First-principles data

AlGeTe (space group R$\bar{3}$m) (temperature: 300, carriers: holes, doping: 19) was studied in DFT (r2SCAN), where its second-best-axis μ$_{p}$ at 300 K computed with AMSET equals 151 cm² V⁻¹ s⁻¹, its Fröhlich scattering fraction for holes in the impurity-free crystal at 300 K equals 79 %, its Fröhlich scattering rate for holes in the pristine material at 300 K equals 11.8 per ps, its AMSET carrier mobility at a p-type doping level of 10¹⁹ cm⁻³ and T = 300 K equals 130 cm² V⁻¹ s⁻¹, its hole conductivity σ$_{p}$ from AMSET (10¹⁹ holes/cm³, 300 K) equals 209 S/cm and its valence-band deformation potential equals 3.3 eV.